DFT results

Formula & Space group & Case & Theory & Remark & Result \\
\hline
Ga$_{5}$N$_{2}$As$_{3}$ & Cm & Va$_{\mathrm{Ga}}^{×}$ center (next to 4 As), 30-atom cell & r2SCAN0 & doubtful: a missing or small moment may come from starting with too little spin, or none & net spin moment of the cell 0.000 μB; largest spin moment on one atom 0.000 μB \\
LuScSi$_{2}$O$_{7}$ & C2 & Va$_{\mathrm{Si}}^{×}$ center, 33-atom cell & DFT (PBEsol) & - & net spin moment of the cell 4 μB; largest spin moment on one atom 0.895 μB \\
boron nitride & P-6m2 & C$_{\mathrm{N}}$ center (site 2 of 2), 7.14% C & r2SCAN meta-GGA & - & net spin moment of the cell 1 μB; largest spin moment on one atom 0.319 μB \\
beta-trigermanium tetranitride & - & Va$_{\mathrm{Ge}}^{×}$ center, 28-atom cell & r2SCAN meta-GGA & - & net spin moment of the cell 4 μB; largest spin moment on one atom 0.712 μB \\
wurtzite indium monophosphide & - & Ge$_{\mathrm{P}}$ center, 25% Ge & SCAN & doubtful & net spin moment of the cell 0.182 μB; largest spin moment on one atom 0.071 μB \\
Cd$_{5}$HgS$_{3}$Te$_{3}$ & P3m1 & As$_{\mathrm{Te}}$ center (site 2 of 3), 1 in 9 & DFT (PBE) & doubtful & net spin moment of the cell 0.312 μB; largest spin moment on one atom 0.050 μB \\
LaBr$_{2}$Cl & Pm & Ca$_{\mathrm{La}}$ center (next to 7 Br and 2 Cl), 25% Ca & optB86b-vdW & - & net spin moment of the cell 1 μB; largest spin moment on one atom 0.236 μB \\
TaCl$_{2}$I$_{2}$ & Immm & Cu$_{\mathrm{i}}^{×}$ center, 30-atom cell & DFT-LDA & doubtful: the moment doesn't fit the electron count, so bands are partly filled on this k-mesh & net spin moment of the cell 0.708 μB; largest spin moment on one atom 0.158 μB \\
copper silver sulfide & Cmcm & S$_{\mathrm{Ag}}^{×}$ center, 24-atom cell & r2SCAN meta-GGA & doubtful & net spin moment of the cell 0.006 μB; largest spin moment on one atom 0.000 μB \\
Cd$_{5}$S$_{3}$Se$_{2}$ & Cm & P$_{\mathrm{Se}}$ center (site 1 of 2), 1 in 6 & DFT (PBEsol) & doubtful: the moment doesn't fit the electron count, so bands are partly filled on this k-mesh & net spin moment of the cell 0.556 μB; largest spin moment on one atom 0.080 μB \\
Ca$_{4}$PBiO & I4mm & P$_{\mathrm{i}}^{×}$ center, 35-atom cell & DFT (PBE) & doubtful: the moment doesn't fit the electron count, so bands are partly filled on this k-mesh & net spin moment of the cell 0.828 μB; largest spin moment on one atom 0.077 μB \\
Ge$_{3}$Si$_{3}$N$_{8}$ & C2 & Al$_{\mathrm{Si}}$ center (site 2 of 2), 1 in 6 & DFT-LDA & - & net spin moment of the cell 1 μB; largest spin moment on one atom 0.045 μB \\
B20 cobalt monogermanide & - & Va$_{\mathrm{Ge}}^{×}$ center, 32-atom cell & DFT (PBEsol) & doubtful: the moment doesn't fit the electron count, so bands are partly filled on this k-mesh & net spin moment of the cell 3.724 μB; largest spin moment on one atom 0.455 μB \\
rhombohedral K$_{2}$Sn$_{2}$O$_{3}$ & - & Ga$_{\mathrm{Sn}}$ center, 1 in 8 & r2SCAN meta-GGA & doubtful: the moment doesn't fit the electron count, so bands are partly filled on this k-mesh & net spin moment of the cell 0.750 μB; largest spin moment on one atom 0.188 μB \\
GeBiSbTe4 & - & As substituting for Te (next to 3 Bi and 3 Sb) in a sheet, 25% As & HSE06 hybrid DFT & doubtful & net spin moment of the cell 0.124 μB; largest spin moment on one atom 0.027 μB \\
CuAlCr$_{4}$S$_{8}$ & I-4m2 & Cu$_{\mathrm{S}}^{×}$ center (next to 1 Al and 3 Cr), 28-atom cell & r2SCAN meta-GGA & doubtful: the moment doesn't fit the electron count, so bands are partly filled on this k-mesh & net spin moment of the cell 24.89 μB; largest spin moment on one atom 2.834 μB \\
K$_{2}$MnS$_{2}$ & Ibam & Ba$_{\mathrm{K}}$ center, 12.5% Ba & r2SCAN meta-GGA & - & net spin moment of the cell 19 μB; largest spin moment on one atom 4.198 μB \\
Li$_{3}$Cl$_{2}$Br & P3m1 & Se$_{\mathrm{Br}}$ center (site 1 of 2), 12.5% Se & DFT (PBE) & doubtful & net spin moment of the cell 1 μB \\
Hf$_{3}$TiO$_{8}$ & P-43m & Va$_{\mathrm{Hf}}^{×}$ center, 24-atom cell & r2SCAN meta-GGA & - & net spin moment of the cell 4 μB; largest spin moment on one atom 0.503 μB \\
half-Heusler LiMgP & F-43m & Se substituting for P, 1 in 16 & DFT (PBEsol) & doubtful & net spin moment of the cell 0.103 μB; largest spin moment on one atom 0.001 μB \\
In$_{5}$Sc$_{3}$N$_{8}$ & Cmm2 & Zn$_{\mathrm{In}}$ center (site 3 of 4), 10% Zn & DFT-LDA & doubtful & net spin moment of the cell 0.249 μB; largest spin moment on one atom 0.057 μB \\
LaYAl2O6 & Imm2 & Hg substituting for Al, 1 in 8 & DFT (PBE) & - & net spin moment of the cell 1 μB; largest spin moment on one atom 0.213 μB \\
K$_{3}$TaO$_{8}$ & I-42m & Va$_{\mathrm{K}}^{×}$ center (4-fold site), 24-atom cell & r2SCAN meta-GGA & - & net spin moment of the cell 1 μB; largest spin moment on one atom 0.092 μB \\
MgZnO$_{2}$ & Pmn2$_{1}$ & Fe$_{\mathrm{Zn}}$ center, under +1% of biaxial strain in the (001) plane ({100} on the underlying tetragonal axes), 1 in 8 & DFT (PBEsol) & - & net spin moment of the cell 4.074 μB; largest spin moment on one atom 3.526 μB \\
ilmenite sodium metaantimonate & R-3 & Va$_{\mathrm{Sb}}^{×}$ center, 40-atom cell & DFT (PBEsol) & - & net spin moment of the cell 5.001 μB; largest spin moment on one atom 0.579 μB \\
Mg$_{2}$GaAl$_{3}$O$_{8}$ & P1 & Ge$_{\mathrm{Al}}$ center (site 3 of 3), 1 in 6 & DFT-LDA & doubtful & net spin moment of the cell 0.059 μB; largest spin moment on one atom 0.014 μB \\
rutile NiF2 & P42/mnm & neutral F vacancy, 24-atom cell & DFT (PBEsol) & - & net spin moment of the cell 0.943 μB; largest spin moment on one atom 1.560 μB \\
MnAl2O4 spinel & Fd-3m & neutral Al vacancy, 28-atom cell & SCAN & doubtful & net spin moment of the cell 0.003 μB; largest spin moment on one atom 3.985 μB \\
C$_{3}$Si & P-4m2 & Va$_{\mathrm{C}}^{×}$ center (next to 2 C and 2 Si), under +1% of biaxial strain in the (001) plane, 32-atom cell & PBE+D3 & doubtful: the moment doesn't fit the electron count, so bands are partly filled on this k-mesh & net spin moment of the cell 1.875 μB; largest spin moment on one atom 0.571 μB \\
silicon(IV) oxide & I4$_{1}$/amd & B$_{\mathrm{Si}}$ center, 1 in 10 & DFT-LDA & doubtful & net spin moment of the cell 0.000 μB; largest spin moment on one atom 0.000 μB \\
Ga$_{2}$Al$_{2}$PAs$_{3}$ & P3m1 & Te$_{\mathrm{As}}$ center (next to 3 Al and 1 Ga), 16.7% Te & r2SCAN+D3(BJ) & doubtful: the moment doesn't fit the electron count, so bands are partly filled on this k-mesh & net spin moment of the cell 0.684 μB; largest spin moment on one atom 0.157 μB \\
BiSbS$_{3}$ & - & Va$_{\mathrm{Sb}}^{×}$ center in a sheet, 20-atom cell & AM05 & doubtful: the moment doesn't fit the electron count, so bands are partly filled on this k-mesh & net spin moment of the cell 0.594 μB; largest spin moment on one atom 0.121 μB \\